Q: What does GGA-PBE give for Ag2CO3 [C2/c]?
A: The average of the 6 shortest interatomic distances from the Ag site is 2.828 Å.